Calculated properties

When neutral Te$_{Sb}$ (site 2 of 3) in triclinic BiS$_{2}$Sb$_{3}$Te$_{4}$ (P1) (30-atom cell, from the pure elements) is calculated with DFT-LDA, the formation enthalpy is 0.81 eV.

When Se$_{Cl}$ (site 2 of 3) in orthorhombic BrCl$_{5}$Cs$_{6}$ (Cmmm) (10% Se) is calculated with DFT (PBEsol), the total spin moment per cell is 1 Bohr magnetons and the maximum site-projected spin moment is 0.343 Bohr magnetons.

We ran DFT (PBEsol) on orthorhombic LaNbPb$_{2}$S$_{6}$ (Pmm2) and found that its mean atomic volume is 28.6 Å³ per atom.

When 9R-zinc sulfide (11-20) (7.7 Å film) is calculated with DFT-LDA, the E$_{surf}$ is 0.62 J m-2.

When rhombohedral BiLi$_{2}$NbO$_{6}$ (11-20) (R-3) (5.2 Å film) is calculated with DFT (PBE), the ionisation energy is 6.70 eV.

We ran HSE06@PBE on monoclinic hafnium oxide (010) (10.3 Å film) and found that its EA is 1.57 eV. Experiment gives HfO2 (phase not stated) an electron affinity of 2.5 eV.

We ran DFT-LDA on a nanosheet of indium monosulfide (InS) and found that its ionisation energy is 6.49 eV.

When rhombohedral B$_{2}$NP (R3m) is calculated with DFT (PBEsol) (remark: without LO-TO splitting), the highest phonon wavenumber at q = 0 (without LO–TO splitting) is 987 cm⁻¹.